DFT results

Calculations on Hf3Ir2PdAl3 (P-62m) with r2SCAN meta-GGA yield a states at the Fermi level per eV per atom of its element (Hf 5d) of 0.52, a states at the Fermi level per eV per atom of its element (Ir 5d) of 0.56, a states at the Fermi level per eV per atom of its element (Pd 4d) of 0.13 and a states at the Fermi level per eV per atom of its element (Al 3p) of 0.37.
Calculations on cubic LaPd<sub>3</sub>Rh<sub>4</sub>O<sub>12</sub> (No. 204) with r2SCAN meta-GGA yield a states at the Fermi level per eV per atom of its element (La 5d) of 0.049, a states at the Fermi level per eV per atom of its element (La 4f) of 0.023, a states at the Fermi level per eV per atom of its element (Pd 4d) of 0.70, a states at the Fermi level per eV per atom of its element (Rh 4d) of 0.97 and a states at the Fermi level per eV per atom of its element (O 2p) of 0.29.
Calculations on cubic Ba<sub>6</sub>Sr<sub>2</sub>RhPt (No. 225) with r2SCAN meta-GGA yield a states at the Fermi level per eV per atom of its element (Ba 5d) of 0.82, a states at the Fermi level per eV per atom of its element (Sr 4d) of 0.91, a states at the Fermi level per eV per atom of its element (Rh 4d) of 0.12 and a states at the Fermi level per eV per atom of its element (Pt 5d) of 0.070.
Calculations on monoclinic Ni<sub>3</sub>Sn(PO<sub>4</sub>)<sub>4</sub> (No. 6) with r²SCAN+U yield a states at the Fermi level per eV per atom of its element (Ni 3d) of 0.15, a states at the Fermi level per eV per atom of its element (Sn 5s) of 0.001, a states at the Fermi level per eV per atom of its element (Sn 5p) of 0.001, a states at the Fermi level per eV per atom of its element (P 3p) of 0.004 and a states at the Fermi level per eV per atom of its element (O 2p) of 0.087.
Calculations on monoclinic Fe<sub>2</sub>IrPt<sub>8</sub> (No. 12) with r2SCAN meta-GGA yield a states at the Fermi level per eV per atom of its element (Fe 3d) of 0.59, a states at the Fermi level per eV per atom of its element (Ir 5d) of 1.65 and a states at the Fermi level per eV per atom of its element (Pt 5d) of 0.78.
With r2SCAN meta-GGA, we obtain for orthorhombic Ti<sub>6</sub>MoNi<sub>5</sub> (No. 71) a states at the Fermi level per eV per atom of its element (Ti 3d) of 1.29, a states at the Fermi level per eV per atom of its element (Mo 4d) of 0.33 and a states at the Fermi level per eV per atom of its element (Ni 3d) of 0.69.
Calculations on orthorhombic Sc<sub>6</sub>NiZn<sub>5</sub> (No. 65) with r2SCAN meta-GGA yield a states at the Fermi level per eV per atom of its element (Sc 3d) of 0.88, a states at the Fermi level per eV per atom of its element (Ni 3d) of 0.36 and a states at the Fermi level per eV per atom of its element (Zn 3d) of 0.016.
Calculations on monoclinic La<sub>3</sub>Ni<sub>2</sub>Ga (No. 14) with r2SCAN meta-GGA yield a states at the Fermi level per eV per atom of its element (La 5d) of 1.02, a states at the Fermi level per eV per atom of its element (La 4f) of 0.10, a states at the Fermi level per eV per atom of its element (Ni 3d) of 0.46, a states at the Fermi level per eV per atom of its element (Ga 4s) of 0.032 and a states at the Fermi level per eV per atom of its element (Ga 4p) of 0.73.
With r2SCAN meta-GGA, we obtain for Ni2RhSb (I-4m2) a states at the Fermi level per eV per atom of its element (Ni 3d) of 0.84, a states at the Fermi level per eV per atom of its element (Rh 4d) of 0.68, a states at the Fermi level per eV per atom of its element (Sb 5s) of 0.037 and a states at the Fermi level per eV per atom of its element (Sb 5p) of 0.21.
Calculations on Mg3MnRh4 (Pmmm) with r2SCAN meta-GGA yield a states at the Fermi level per eV per atom of its element (Mn 3d) of 0.43 and a states at the Fermi level per eV per atom of its element (Rh 4d) of 0.63.
Calculations on orthorhombic Y<sub>5</sub>ScIr<sub>6</sub> (No. 65) with r2SCAN meta-GGA yield a states at the Fermi level per eV per atom of its element (Y 4d) of 0.13, a states at the Fermi level per eV per atom of its element (Sc 3d) of 0.14 and a states at the Fermi level per eV per atom of its element (Ir 5d) of 0.35.
With r2SCAN meta-GGA, we obtain for orthorhombic Cu<sub>2</sub>O(AsO<sub>4</sub>) (No. 58) a states at the Fermi level per eV per atom of its element (Cu 3d) of 0.67, a states at the Fermi level per eV per atom of its element (As 4s) of 0.002, a states at the Fermi level per eV per atom of its element (As 4p) of 0.018 and a states at the Fermi level per eV per atom of its element (O 2p) of 0.24.
With r2SCAN meta-GGA, we obtain for orthorhombic YCoIn<sub>4</sub> (No. 63) a states at the Fermi level per eV per atom of its element (Y 4d) of 0.37, a states at the Fermi level per eV per atom of its element (Co 3d) of 0.78, a states at the Fermi level per eV per atom of its element (In 5s) of 0.042 and a states at the Fermi level per eV per atom of its element (In 5p) of 0.19.
Calculations on cubic BaGa<sub>12</sub>Ge<sub>4</sub> (No. 204) with r2SCAN meta-GGA yield a states at the Fermi level per eV per atom of its element (Ba 5d) of 0.26, a states at the Fermi level per eV per atom of its element (Ga 4s) of 0.050, a states at the Fermi level per eV per atom of its element (Ga 4p) of 0.29, a states at the Fermi level per eV per atom of its element (Ge 4s) of 0.042 and a states at the Fermi level per eV per atom of its element (Ge 4p) of 0.29.
Calculations on monoclinic Ti<sub>2</sub>Ta<sub>4</sub>C<sub>3</sub>S<sub>3</sub> (No. 15) with r2SCAN meta-GGA yield a states at the Fermi level per eV per atom of its element (Ti 3d) of 0.64, a states at the Fermi level per eV per atom of its element (Ta 5d) of 0.42, a states at the Fermi level per eV per atom of its element (C 2p) of 0.058 and a states at the Fermi level per eV per atom of its element (S 3p) of 0.089.
With r2SCAN meta-GGA, we obtain for tetragonal SrRhIrB<sub>2</sub> (No. 119) a states at the Fermi level per eV per atom of its element (Sr 4d) of 0.10, a states at the Fermi level per eV per atom of its element (Rh 4d) of 0.086, a states at the Fermi level per eV per atom of its element (Ir 5d) of 0.081 and a states at the Fermi level per eV per atom of its element (B 2p) of 0.088.
With r2SCAN meta-GGA, we obtain for orthorhombic Mg<sub>6</sub>Rh<sub>5</sub>Pt (No. 71) a states at the Fermi level per eV per atom of its element (Rh 4d) of 0.55 and a states at the Fermi level per eV per atom of its element (Pt 5d) of 0.21.
Calculations on rhombohedral Mg<sub>2</sub>Pt<sub>3</sub>Ga<sub>2</sub> (No. 166) with r2SCAN meta-GGA yield a states at the Fermi level per eV per atom of its element (Pt 5d) of 0.14, a states at the Fermi level per eV per atom of its element (Ga 4s) of 0.039 and a states at the Fermi level per eV per atom of its element (Ga 4p) of 0.27.
With r2SCAN meta-GGA, we obtain for monoclinic Hf<sub>4</sub>V<sub>2</sub>C<sub>3</sub>S<sub>3</sub> (No. 15) a states at the Fermi level per eV per atom of its element (Hf 5d) of 0.37, a states at the Fermi level per eV per atom of its element (V 3d) of 0.69, a states at the Fermi level per eV per atom of its element (C 2p) of 0.045 and a states at the Fermi level per eV per atom of its element (S 3p) of 0.049.
Calculations on orthorhombic LaMg<sub>2</sub>Ru (No. 63) with r2SCAN meta-GGA yield a states at the Fermi level per eV per atom of its element (La 5d) of 0.97, a states at the Fermi level per eV per atom of its element (La 4f) of 0.12 and a states at the Fermi level per eV per atom of its element (Ru 4d) of 0.81.
Calculations on hexagonal Er<sub>5</sub>Si<sub>3</sub> (No. 193) with r2SCAN meta-GGA yield a states at the Fermi level per eV per atom of its element (Er 5d) of 0.65 and a states at the Fermi level per eV per atom of its element (Si 3p) of 0.081.
With r2SCAN meta-GGA, we obtain for tetragonal Hf<sub>4</sub>RuZn<sub>3</sub> (No. 123) a states at the Fermi level per eV per atom of its element (Hf 5d) of 0.40, a states at the Fermi level per eV per atom of its element (Ru 4d) of 0.19 and a states at the Fermi level per eV per atom of its element (Zn 3d) of 0.008.
Calculations on tetragonal MnPt<sub>7</sub>Sb<sub>2</sub> (No. 139) with r2SCAN meta-GGA yield a states at the Fermi level per eV per atom of its element (Mn 3d) of 0.26, a states at the Fermi level per eV per atom of its element (Pt 5d) of 0.36, a states at the Fermi level per eV per atom of its element (Sb 5s) of 0.062 and a states at the Fermi level per eV per atom of its element (Sb 5p) of 0.36.
With r2SCAN meta-GGA, we obtain for face-centered cubic aluminium a states at the Fermi level per eV per atom of its element (Al 3p) of 0.23.
With r2SCAN meta-GGA, we obtain for tetragonal TiPt<sub>6</sub>Al (No. 123) a states at the Fermi level per eV per atom of its element (Ti 3d) of 0.23, a states at the Fermi level per eV per atom of its element (Pt 5d) of 0.56 and a states at the Fermi level per eV per atom of its element (Al 3p) of 0.11.
Calculations on tetragonal Sr<sub>4</sub>Au<sub>7</sub>Sn<sub>9</sub> (No. 115) with r2SCAN meta-GGA yield a states at the Fermi level per eV per atom of its element (Sr 4d) of 0.29, a states at the Fermi level per eV per atom of its element (Au 5d) of 0.094, a states at the Fermi level per eV per atom of its element (Sn 5s) of 0.067 and a states at the Fermi level per eV per atom of its element (Sn 5p) of 0.39.
Calculations on PdAg2Zn3 (P4/mmm) with r2SCAN meta-GGA yield a states at the Fermi level per eV per atom of its element (Pd 4d) of 0.23, a states at the Fermi level per eV per atom of its element (Ag 4d) of 0.038 and a states at the Fermi level per eV per atom of its element (Zn 3d) of 0.005.
With r2SCAN meta-GGA, we obtain for monoclinic Mg<sub>4</sub>Rh<sub>2</sub>In<sub>3</sub> (No. 12) a states at the Fermi level per eV per atom of its element (Rh 4d) of 0.52, a states at the Fermi level per eV per atom of its element (In 5s) of 0.057 and a states at the Fermi level per eV per atom of its element (In 5p) of 0.61.
Calculations on cubic PdAlSi (No. 216) with r2SCAN meta-GGA yield a states at the Fermi level per eV per atom of its element (Pd 4d) of 0.13, a states at the Fermi level per eV per atom of its element (Al 3p) of 0.23 and a states at the Fermi level per eV per atom of its element (Si 3p) of 0.45.
With r2SCAN meta-GGA, we obtain for Ca8Ga2Si (C2/m) a states at the Fermi level per eV per atom of its element (Ca 3d) of 0.34, a states at the Fermi level per eV per atom of its element (Ga 4s) of 0.018, a states at the Fermi level per eV per atom of its element (Ga 4p) of 0.17 and a states at the Fermi level per eV per atom of its element (Si 3p) of 0.15.
With r2SCAN meta-GGA, we obtain for orthorhombic Sc<sub>3</sub>RuCu<sub>2</sub> (No. 65) a states at the Fermi level per eV per atom of its element (Sc 3d) of 0.68, a states at the Fermi level per eV per atom of its element (Ru 4d) of 0.40 and a states at the Fermi level per eV per atom of its element (Cu 3d) of 0.13.
With r2SCAN meta-GGA, we obtain for tetragonal Sr<sub>2</sub>Cu<sub>4</sub>GaSn<sub>3</sub> (No. 115) a states at the Fermi level per eV per atom of its element (Sr 4d) of 0.44, a states at the Fermi level per eV per atom of its element (Cu 3d) of 0.13, a states at the Fermi level per eV per atom of its element (Ga 4s) of 0.10, a states at the Fermi level per eV per atom of its element (Ga 4p) of 0.47, a states at the Fermi level per eV per atom of its element (Sn 5s) of 0.045 and a states at the Fermi level per eV per atom of its element (Sn 5p) of 0.56.